Calculated properties

r2SCAN meta-GGA gives the (101) tetragonal YCu4Zn2 surface in I4/mmm, No. 139 (3.9 Å thick) a calculated bandgap energy of 0.00 eV.
MGGAC predicts that fluorite-type platinum dialuminide has a density of states N(E) averaged over approximately EF ± 0.4 eV of 0.384 states/eV per atom.